Q: What does RPBE on rescaled r²SCAN geometries give for the Ti-Ti pair (Ti on Al's site) in CuAl2 (I4/mcm) (θ phase structure, 96-site supercell, 2.92 Å apart, on lattice sites 2.85 Å apart, sharing 2 host neighbours) (remark: not checked against measurements)?
A: The binding energy of the complex (positive if association is favoured) is 0.123 eV.

Task: estimate the rev-vdW-DF2 result for solid V(thd)2O (molecular crystal, space group P21, 2 formula units per primitive cell, an ordered model of a disordered crystal).
Answer: calculated density 1.209 g/cm³ and unit cell dimension along the unique axis 10.762 Å